r2SCAN on r2SCAN+rVV10 geometries gives a surface Hf atom (bonded to 6 O and H; 2.0 Å below the adsorbate-free surface's top heavy atom) beside the adsorbed product of the step O-H* + SiH3(NiPr2) → O-SiH3* + HNiPr2 on HfO₂(1̄11) (monoclinic, hydroxylated, 2.3 terminal OH + 2.3 bridging OH + 2.3 H₂O per nm²) (coverage 0.76 per nm²) (remark: the product may have lower forms) a net Bader charge of the hafnium atom in the ground state of 2.64 e and a net Bader charge of the core-ionized hafnium atom, core-hole charge included of 2.77 e.

r2SCAN+rVV10 predicts that one Hf atom on free-standing monolayer 1T-HfSe2 with one Se vacancy in the upper face (where it lands from below) has an electrons lost by Hf according to Bader charge analysis of 1.05 e, a local magnetic moment on the Hf atom from Hirshfeld partitioning of 0.00 μB, a total magnetic moment of 0.0 μB, a shortest Hf-Se distance of 2.50 Å and a d_min(Hf-Hf) of 3.06 Å.

r2SCAN on r2SCAN+rVV10 geometries gives a Hf atom (bonded to 4 N, and to 2 O of the surface) of intact adsorbed Hf(NMe2)4 on hydroxylated m-ZrO₂(1̄11) at a bridging OH coverage of 4.5 nm⁻² (coverage 0.75 per nm²) (remark: a bond of the surface opens) a net Bader charge of the hafnium atom in the ground state of 2.47 e, a net Bader charge of the core-ionized hafnium atom, core-hole charge included of 2.48 e and an increase in the adsorbate's Bader electron population with the core hole (an overestimate of the charge transfer) of 0.29.

r2SCAN gives a Hf atom (bonded to 6 O at 2.14 to 2.48 Å and 1 Hf at 3.08 Å; 2.1 Å from the defect's centre; 3.1 Å into the monoclinic HfO2(010) from the electrode's outer plane) at an O vacancy (4.4 Å into the monoclinic HfO2(010) from the electrode's outer plane) in a stack of m-HfO₂(010) with TiN(001) top and bottom electrodes (remark: one small model of the interface; the stack has a lower, rebuilt form) a ground-state net Bader charge on the hafnium atom of 1.57 e and an occupancy gain of the atom carrying the core hole (states within about ±1 eV of E_F) of 0.28.